First-principles data

trigonal BaLaZn2In2 [P-3m1, #164] was studied in MACE-MPA-0 (machine-learned potential), where its ΔE_f equals -0.44 eV per atom.